DFT results

periclase (MgO), Na_Mg-Na_Mg complex, charge 0, S = 1, approximately D2h symmetry by DD-PBE0 on HSE06 geometries (remark: HSE06, which gave the structure, may spread the hole too far) → net spin on all the Mg atoms -0.04 electrons, net spin on all the Na atoms 0.02 electrons, net spin on all the O atoms 2.02 electrons